Simulation summary

Crystal & Symmetry & System & Theory & Remark & Result \\
\hline
ZrTiZn4 & F-43m, no. 216 & neutral Zr vacancy, supercell of 24 atoms & DFT (r2SCAN) & - & average outward relaxation of the first-neighbor shell around the defect -0.009 Å; largest displacement of a host atom 0.041 Å \\
MnFe2Ni (11-20) & P3m1, no. 156 & thickness t = 3.7 Å & PBEsol+DMFT & - & largest lasting magnetic moment of any d shell in the paramagnetic regime 4.012 μB; largest instantaneous d-shell magnetic moment 4.075 μB \\
PtSeTe & P3m1, no. 156 & neutral Te vacancy (site 4 of 4), 36-atom host supercell, chemical potentials taken from the elemental phases & hybrid DFT (HSE06) & doubtful: it includes the strain energy of another functional's geometry & formation energy 1.37 eV \\
BaAgZn2 & R-3m, no. 166 & neutral Zn-on-Ag antisite defect, supercell of 32 atoms & WC & - & mean density of states in a window of roughly ±0.4 eV centred on EF 0.622 states/eV per atom \\
Rh2PdZn3 & P4/mmm & - & DFT (r2SCAN) & - & formation energy per atom -0.52 eV atom⁻¹ \\
Hf2ZrTiO8 & Pm & - & PBEsol+U & - & calculated widest gap in the density of states around EF 2.525 eV; calculated energy gap between occupied and unoccupied states 2.525 eV \\
Ga3PAs2 & Cmc21, no. 36 & - & DFT (PBEsol) & - & volume 21.8 Å³/atom \\
Sc3SiSe2 & C2/c & (010) surface, 11.4 Å film & hybrid DFT (HSE06) & - & calculated band gap Eg 0.00 eV \\